Computed values

CH2OH adsorbed on Ir(111) already carrying 13.6 F adatoms per square nanometre, 1.03 nm² surface supercell by rev-vdW-DF2 → shortest C-Ir distance (adsorbate C, surface Ir) 2.10 angstrom, shortest O-Ir distance (adsorbate O, surface Ir) 2.15 angstrom, d_max(C-H) within the adsorbate 1.10 angstrom, carbon–oxygen bond length in the adsorbate 1.47 angstrom, oxygen–hydrogen bond length in the adsorbate 1.00 angstrom